DFT results

* AgScO₂ in P6₃/mmc: HSE06 ΔEf -2.39 eV atom⁻¹
* CuInTe2 in I-42d: HSE06 computed Eg (direct) 0.97 eV; vs observed: band gap = 0.95 eV (chalcopyrite, 298 K)
* Y₃N₂F₂ in R3̄m: r2SCAN+D4, for the best-conducting or the mean polarisation interband onset energy (interband ε₂ = 1, best-conducting or average polarisation) 1.52 eV, lowest plasmon energy (best-conducting or mean polarization) 2.34 eV
* LiMg6Ga2AlTe9 in C222: r2SCAN+rVV10 with independent particles and HSE06's gap, at long wavelengths static birefringence Δn (IPA) 0.114, long-wavelength refractive index (IPA) 2.71